Task: estimate the transition-state theory on optB88-vdW//r2SCAN+rVV10 result for tetrakis(tert-butoxo)hafnium adsorbed on a full inhibitor layer of butanethiol (bound by BuSH → C4H9S* + ½ H2; 5.7 per nm²) on clean Ru(0001) (lateral cell area 1.57 nm², under 10 Pa of gas) (remark: not checked against measurements; with estimated vibrations).
Answer: log10 of the equilibrium fractional coverage by the intact molecule, ignoring reactions (250 °C) -7.5